tetragonal Sn2 Ta1 (I4/mcm, tetragonal), substitutional Ga on the Sn site, site fraction 1/16 / r2SCAN+SOC / density of states N(E) averaged over approximately E_F ± 0.4 eV: 0.454 states/eV per atom